Calculations on the H_i–V_Si complex in 4H-SiC (4H polytype, charge -2, spin 1/2, on the quasi-cubic site of Si, about C1 symmetry, nucleus: Si with 4 C at 1.84 to 1.90 Å, 1.84 Å from the atom with the most spin) with DD-PBE0 on HSE06 geometries yield a Voronoi spin population of the atom of 0.015 electrons.

Calculations on CO adsorbed on Si(100)-(2×1), with one Cl on each dimer atom (coverage 0.85 per nm², intact) with rev-vdW-DF2//r2SCAN+rVV10 (remark: not checked against measurements) yield an adsorbate binding energy E_b (more negative = stronger binding) of -0.09 eV.

With r2SCAN-D4//ωB97X-D3(BJ), we obtain for the gas-phase dissociative electron attachment e⁻ + SiHMe(OEt)2 → SiMe(OEt)2⁻ + H (remark: not checked against measurements) a thermodynamic threshold (T = 0 K) of 2.86 eV.

With DFT (PBEsol), we obtain for the band of the bend of OH bonded to two Ga (the 3rd highest in wavenumber of 6 such; 2 modes per cell) on hydroxylated (010) face of β-phase Ga2O3 with singly coordinated OH at 5.8 nm⁻² and bridging OH at 5.8 nm⁻² (1.4 nm² supercell) (remark: such values missed their lab check in r2SCAN+rVV10) an intensity-weighted band center in the harmonic approximation of 1129 cm⁻¹.